At the transition-state theory on optB88-vdW//r²SCAN+rVV10 level, bis(cyclopentadienyl)ruthenium adsorbed on TiN(111) fully covered by F atoms sitting where the next N layer would be (in-plane cell area 0.93 nm²) (remark: not checked against measurements) shows a Arrhenius activation energy of molecular desorption (250 °C) of 0.47 eV, a log10 of the rate constant of molecular desorption in s⁻¹ (150 °C) of 10.4, a log10 of the rate constant of molecular desorption in s⁻¹ (250 °C) of 11.5, a log10 of the rate constant of molecular desorption in s⁻¹ (350 °C) of 12.2 and a log10 of the rate constant of molecular desorption in s⁻¹ (450 °C) of 12.7. According to transition-state theory on optB88-vdW//r²SCAN+rVV10, FC6H4NH2 adsorbed on bare Mo(110) (1.12 nm² cell) (remark: not checked against measurements) has a Arrhenius activation energy of molecular desorption (250 °C) of 2.79 eV, a log10 of the rate constant of molecular desorption in s⁻¹ (150 °C) of -14.1, a log10 of the rate constant of molecular desorption in s⁻¹ (250 °C) of -7.7, a log10 of the rate constant of molecular desorption in s⁻¹ (350 °C) of -3.4 and a log10 of the rate constant of molecular desorption in s⁻¹ (450 °C) of -0.3. At the transition-state theory on r²SCAN+rVV10 level, tricarbonyl(trimethylenemethane)ruthenium adsorbed on a full inhibitor layer of benzotriazole (bound by benzotriazole → C6H5N3*; 1.9 per nm²), less one molecule per cell, on bare ruthenium(0001) (in-plane cell area 1.57 nm²) (remark: not checked against measurements; with estimated vibrations) shows a Arrhenius activation energy of molecular desorption (250 °C) of 3.80 eV, a log10 of the prefactor of molecular desorption in s⁻¹ (250 °C) of 18.2, a log10 of the rate constant of molecular desorption in s⁻¹ (150 °C) of -27.1, a log10 of the rate constant of molecular desorption in s⁻¹ (250 °C) of -18.5 and a log10 of the rate constant of molecular desorption in s⁻¹ (350 °C) of -12.6. According to transition-state theory on r²SCAN+rVV10, tetrakis(tert-butoxo)hafnium adsorbed on a full inhibitor layer of acetic acid (bound by AcOH + NH2* → C2H3O2* + NH3; 4.3 per nm²), less one molecule per cell, on amorphous Si$_3$N$_4$ film surface with NH$_2$ and NH site densities of 4.3 and 4.3 nm⁻², respectively (in-plane cell area 1.16 nm²) (remark: not checked against measurements; crowded by its periodic images; one patch of a glass that a learned potential made; the slab has a lower form; with estimated vibrations) has a Arrhenius activation energy of molecular desorption (250 °C) of 1.24 eV, a log10 of the prefactor of molecular desorption in s⁻¹ (250 °C) of 24.6, a log10 of the rate constant of molecular desorption in s⁻¹ (150 °C) of 9.8 and a log10 of the rate constant of molecular desorption in s⁻¹ (250 °C) of 12.6. At the transition-state theory on rev-vdW-DF2//r²SCAN+rVV10 level, tetrakis(dimethylamido)hafnium adsorbed on a full inhibitor layer of trimethoxy(phenyl)silane (bound by SiPh(OMe)3 + H* → SiC8H11O2* + CH4O; 2.1 per nm²), less one molecule per cell, on amorphous SiO2 with 4.1 OH per nm² (1.45 nm² cell) (remark: not checked against measurements; one patch of a glass that a learned potential made; the reference layer relaxed to a lower form; the slab has a lower form; with estimated vibrations) shows a Arrhenius activation energy of molecular desorption (250 °C) of 0.81 eV, a log10 of the rate constant of molecular desorption in s⁻¹ (150 °C) of 9.4, a log10 of the rate constant of molecular desorption in s⁻¹ (250 °C) of 11.3 and a log10 of the rate constant of molecular desorption in s⁻¹ (350 °C) of 12.5. According to transition-state theory on optB88-vdW//r²SCAN+rVV10, acetylacetone (enol) adsorbed on Cu2O(100) with 5.6 bridging OH per nm² (a model of copper's native oxide) (1.43 nm² cell) (remark: not checked against measurements) has a Arrhenius activation energy of molecular desorption (250 °C) of 0.82 eV, a log10 of the rate constant of molecular desorption in s⁻¹ (150 °C) of 8.0, a log10 of the rate constant of molecular desorption in s⁻¹ (250 °C) of 9.9, a log10 of the rate constant of molecular desorption in s⁻¹ (350 °C) of 11.1 and a log10 of the rate constant of molecular desorption in s⁻¹ (450 °C) of 12.0. At the transition-state theory on rev-vdW-DF2//r²SCAN+rVV10 level, tetrakis(tert-butoxo)hafnium adsorbed on amorphous HfO$_2$ film surface with an areal OH density of 6.7/nm² (in-plane cell area 2.39 nm²) (remark: not checked against measurements; one patch of a glass that a learned potential made) shows a Arrhenius activation energy of molecular desorption (250 °C) of 1.73 eV, a log10 of the rate constant of molecular desorption in s⁻¹ (150 °C) of 4.8, a log10 of the rate constant of molecular desorption in s⁻¹ (250 °C) of 8.7 and a log10 of the rate constant of molecular desorption in s⁻¹ (350 °C) of 11.4. According to transition-state theory on rev-vdW-DF2//r²SCAN+rVV10, HfCl4 adsorbed on a full inhibitor layer of acetylacetone (enol) (bound by Hacac + OH* → C5H7O2* + H2O; 3.1 per nm²), less one molecule per cell, on amorphous Ta$_2$O$_5$ film surface with an areal OH density of 4.7/nm² (in-plane cell area 1.27 nm²) (remark: not checked against measurements; one patch of a glass that a learned potential made; the slab has a lower form; with estimated vibrations) has a Arrhenius activation energy of molecular desorption (250 °C) of 2.25 eV, a log10 of the rate constant of molecular desorption in s⁻¹ (150 °C) of -9.3, a log10 of the rate constant of molecular desorption in s⁻¹ (250 °C) of -4.2 and a log10 of the rate constant of molecular desorption in s⁻¹ (350 °C) of -0.7. At the transition-state theory on optB88-vdW//r²SCAN+rVV10 level, bis(cyclopentadienyl)dihydridomolybdenum adsorbed on a full inhibitor layer of (dimethylamino)trimethylsilane (bound by SiMe3(NMe2) + H* → SiC3H9* + C2H7N; 2.7 per nm²) on amorphous Al$_2$O$_3$ film surface with an areal OH density of 7.2/nm² (in-plane cell area 1.11 nm²) (remark: not checked against measurements; one patch of a glass that a learned potential made; the slab has a lower form; with estimated vibrations) shows a Arrhenius activation energy of molecular desorption (250 °C) of 0.74 eV, a log10 of the rate constant of molecular desorption in s⁻¹ (150 °C) of 8.1, a log10 of the rate constant of molecular desorption in s⁻¹ (250 °C) of 9.9 and a log10 of the rate constant of molecular desorption in s⁻¹ (350 °C) of 11.0. At the transition-state theory on rev-vdW-DF2//r²SCAN+rVV10 level, HfCl4 adsorbed on a full inhibitor layer of pyrrole (bound by pyrrole → C4H4N* + ½ H2; 4.0 per nm²), less one molecule per cell, on bare Cu(111) (1.48 nm² cell) (remark: not checked against measurements; the inhibitors move aside, over an unknown barrier; with estimated vibrations) shows a Arrhenius activation energy of molecular desorption (250 °C) of 1.61 eV, a log10 of the rate constant of molecular desorption in s⁻¹ (150 °C) of -2.4, a log10 of the rate constant of molecular desorption in s⁻¹ (250 °C) of 1.3 and a log10 of the rate constant of molecular desorption in s⁻¹ (350 °C) of 3.8. At the transition-state theory on rev-vdW-DF2//r²SCAN+rVV10 level, MoCl5 adsorbed on a full inhibitor layer of acetylacetone (enol) (bound by Hacac → C5H7O2* + H*; 2.6 per nm²) on bare C54-TiSi2(001) (1.57 nm² cell) (remark: not checked against measurements; each molecule is taken to wait as the bound ion; the adsorbed precursor is ionized, so this holds only at about one per cell; the slab has a lower form; with estimated vibrations) shows a Arrhenius activation energy of molecular desorption (400 °C) of 1.76 eV, a log10 of the rate constant of molecular desorption in s⁻¹ (250 °C) of -0.2, a log10 of the rate constant of molecular desorption in s⁻¹ (400 °C) of 3.7 and a log10 of the rate constant of molecular desorption in s⁻¹ (550 °C) of 6.0. At the transition-state theory on rev-vdW-DF2//r²SCAN+rVV10 level, MoO2Cl2 adsorbed on clean NiAl(110) (in-plane cell area 0.92 nm²) (remark: not checked against measurements; a structure isn't fully relaxed) shows a Arrhenius activation energy of molecular desorption (250 °C) of 2.29 eV, a log10 of the rate constant of molecular desorption in s⁻¹ (150 °C) of -8.8, a log10 of the rate constant of molecular desorption in s⁻¹ (250 °C) of -3.5, a log10 of the rate constant of molecular desorption in s⁻¹ (350 °C) of 0.0 and a log10 of the rate constant of molecular desorption in s⁻¹ (450 °C) of 2.5. At the transition-state theory on rev-vdW-DF2//r²SCAN+rVV10 level, bis(diethylamino)silane adsorbed on a full inhibitor layer of aniline (bound by aniline → C6H6N* + ½ H2; 2.0 per nm²), less one molecule per cell, on bare tungsten(110) (in-plane cell area 1.48 nm²) (remark: not checked against measurements; with estimated vibrations) shows a Arrhenius activation energy of molecular desorption (250 °C) of 3.64 eV, a log10 of the rate constant of molecular desorption in s⁻¹ (150 °C) of -22.9, a log10 of the rate constant of molecular desorption in s⁻¹ (250 °C) of -14.6 and a log10 of the rate constant of molecular desorption in s⁻¹ (350 °C) of -9.0. According to transition-state theory on r²SCAN+rVV10, tricarbonyl(trimethylenemethane)ruthenium adsorbed on a full inhibitor layer of butanethiol (bound by BuSH + OH* → C4H9S* + H2O; 3.0 per nm²) on hydroxylated m-ZrO$_2$($\bar{1}$11) with 4.5 bridging OH/nm² (in-plane cell area 1.33 nm²) (remark: not checked against measurements; with estimated vibrations) has a Arrhenius activation energy of molecular desorption (250 °C) of 0.72 eV, a log10 of the prefactor of molecular desorption in s⁻¹ (250 °C) of 17.6, a log10 of the rate constant of molecular desorption in s⁻¹ (150 °C) of 9.0, a log10 of the rate constant of molecular desorption in s⁻¹ (250 °C) of 10.6 and a log10 of the rate constant of molecular desorption in s⁻¹ (350 °C) of 11.7. At the transition-state theory on r²SCAN+rVV10 level, tetrakis(dimethylamido)hafnium adsorbed on a full inhibitor layer of bis(dimethylamino)dimethylsilane (bound by SiMe2(NMe2)2 + H* → SiC4H12N* + C2H7N; 2.0 per nm²), less one molecule per cell, on amorphous TiO$_2$ film surface with an areal OH density of 4.1/nm² (in-plane cell area 1.46 nm²) (remark: not checked against measurements; one patch of a glass that a learned potential made; with estimated vibrations) shows a Arrhenius activation energy of molecular desorption (250 °C) of 1.96 eV, a log10 of the prefactor of molecular desorption in s⁻¹ (250 °C) of 23.0, a log10 of the rate constant of molecular desorption in s⁻¹ (150 °C) of -0.3, a log10 of the rate constant of molecular desorption in s⁻¹ (250 °C) of 4.1 and a log10 of the rate constant of molecular desorption in s⁻¹ (350 °C) of 7.2.